First-principles data

r²SCAN gives ordered Mg0.25Cd0.75Se (R3m) (fixed MgCd3S4 cell) a computed band gap of 1.69 eV.

HSE06 predicts that Ir1 Ti5 (Cmmm) has a computed band gap of 0.00 eV.

PBEsol gives zinc (R-3m) a computed band gap of 0.00 eV. Experiment gives Zn (phase not stated) a band gap of 0 eV (a metal, no gap).

PBEsol gives Ba1 Cu1 In1 Sn1 (R3m) a computed band gap of 0.00 eV.

HSE06 predicts that cubic calcium hexafluorozirconate has a computed band gap of 9.32 eV.

LDA predicts that 1T-TaSe2 (P-3m1) (-2% uniaxial strain along [1-100]) has a computed band gap of 0.00 eV. In experiments on unstrained TaSe2 (2H, P63/mmc), the band gap is 0 eV (a metal, no gap).

HSE06 predicts that Cd3 Sn1 Te4 (I-42m) has a computed band gap of 1.25 eV.

r²SCAN predicts that As1 Ga1 S4 (I-4) has a computed band gap of 2.12 eV.

PBEsol predicts that Mg1 Sc1 Se2 (P4/mmm) has a computed band gap of 0.00 eV.

HSEsol predicts that Ga2 In1 N3 Zr6 (C2/m) has a computed band gap of 0.00 eV.

PBEsol gives ordered In0.8Ga0.2P0.8As0.2 (I-4m2) a computed band gap of 0.42 eV.

LDA gives BaPdZnIn (R3m) a computed band gap of 0.00 eV.

HSE06 gives AlGa3N2As2 (P3m1) a computed band gap of 0.00 eV.

DD-RSH-CAM gives ordered TiPtGe0.5Si0.5 (R3m) (-2.25% strain along [0001], no Poisson relaxation) a computed band gap of 1.36 eV.

HISS gives VN2S6 (R3) a computed band gap of 0.00 eV.

N12-SX predicts that cadmium tin nitride (R-3m) has a computed band gap of 0.83 eV.